Pt at the Mo(110)/TiN(111) coincidence interface with Ti-terminated TiN (solute on the most open Mo site, one per 0.98 nm², 14:13 cell match, 0.8° rotation, TiN strain 0.2% and -2.7%) was studied in r²SCAN (remark: not checked against measurements; an idealized interface, with no sites tried inside the TiN), where its solute segregation energy, referenced to a substitutional site in bulk Mo (negative values favour segregation) equals -0.95 eV.
Within r²SCAN, Mn impurity at the bcc Mo Σ7 (321)[-111] symmetric tilt GB (solute on the Mo site 2.9 Å away from the interface plane, boundary area of 0.93 nm² per solute atom) (remark: this method missed its lab check) is found to have a solute segregation energy, referenced to a substitutional site in bulk Mo (negative values favour segregation) of -0.03 eV.